Computed values

Q: What does DFT-LDA give for cubic Cs3SF in No. 221?
A: The Hill shear modulus is 13.14 GPa, the Hill-averaged Young's modulus is 34.65 GPa, the single-crystal elastic constant C11 is 66.13 GPa, the single-crystal elastic constant C12 is 14.73 GPa and the single-crystal elastic constant C44 is 8.09 GPa.